Computed values

Q: What does HISS give for neutral antisite Si on the Cu sublattice (Si<sub>Cu</sub>) (next to 2 Cu and 1 Si) in calcium copper silicide Ca<sub>3</sub>Cu<sub>4</sub>Si<sub>2</sub> (C2/m) (27-atom supercell)?
A: The density of states within about 0.4 eV of the Fermi energy is 0.292 states/eV per atom.

Q: What does HISS give for a (100) slab of BaPt<sub>2</sub>GeBi (P2<sub>1</sub>/m) (film thickness 9.5 Å)?
A: The computed bandgap is 0.00 eV.

Task: estimate the PBEsol result for AgBC4P4 (P-43m).
Answer: one-third of the trace of the high-frequency dielectric tensor 3.885, zero-frequency electronic refractive index (directional average) 1.971 and linear birefringence (e-ray index minus o-ray index) 0.000

Task: estimate the PBEsol result for a neutral Mg vacancy (site 4 of 5) in anti-B-sesquioxide-type Mg3N2 (C2/m) (45-atom cell).
Answer: cell spin magnetic moment 1.926 μB and max. atomic spin moment m<sub>s</sub> 0.246 μB